Sr4Ta2O9 in P6_3/m, Ta_Sr, Wyckoff position 2b at (0, 0, 0) by r²SCAN with HSE06 band edges (remark: From another starting structure this defect rearranged the whole cell, so a lower form exists, its energies are upper limits, and its levels may be wrong) → (3+/2+) defect level above the top of the valence band 4.21 eV, (3+/2+) defect level below the bottom of the conduction band 1.68 eV, (2+/+) defect level above the top of the valence band 4.50 eV, (2+/+) defect level below the bottom of the conduction band 1.39 eV, (+/0) defect level above the top of the valence band 4.87 eV, (+/0) defect level below the bottom of the conduction band 1.02 eV
Cu2ZnSiSe3S(11-1) surface in Cm, terminated by Se over Si, from the bulk band edges by DFT-HSE06 → electron affinity 4.2 eV
Ti5C4N(0001) surface in R-3m, terminated by half a layer of N over Ti by DFT-r2SCAN → mean in-plane tensile surface stress -3.3 N/m
Na3SbO3 in I-43m, Ce_Na, growth conditions most conducive to defect formation by r²SCAN with HSE06 band edges → energy of defect formation with the Fermi level at the gap centre 2.89 eV
cubic diamond (C), As_C-O_C by DFT-HSE06 (remark: As_C–O_C(-1) is lower with its parts further apart; shallow levels aren't counted) → lowest stable charge state q_min -1 e
Be2GeSiAs4 in I-4, P on Si's site by r²SCAN with HSE06 band edges → (+/0) defect level above the top of the valence band 1.22 eV, (+/0) defect level below the bottom of the conduction band 0.03 eV
LiMo2SbO8(20-1) surface in C2/c, terminated by O over half a layer of Sb and 2 O by DFT-r2SCAN → avg. surface energy γs 0.39 J/m2, tensile surface stress averaged over both faces and all in-plane directions -1.1 N/m
Ba4Nb1.25Ta0.75O9 in P63/m, random alloy by DFT-HSE06 → Ec(Γ) − E_VBM 5.51 eV
InSb2S4F(10-1) surface in C2/m, terminated by S over SbF, from the bulk band edges by r²SCAN+rVV10 → electron affinity 4.3 eV
Na2Ta4O11 in R-3c, O_i, growth conditions most conducive to defect formation by r²SCAN with HSE06 band edges (remark: further charges may be stable) → energy of defect formation with the Fermi level at the gap centre 1.93 eV
LaInWO6(10-12) surface in P-31c, terminated by O over 2 O by DFT-r2SCAN → energy of occupied surface states above the valence band maximum 0.38 eV, mean in-plane tensile surface stress 1.1 N/m
MgNiO2 in I41/amd, (101) surface, ending in NiO over MgO by r²SCAN+U → shift of the outer O atoms toward the vacuum, relative to the slab midplane -0.03 Å, shift of the outer Ni atoms toward the vacuum, relative to the slab midplane -0.08 Å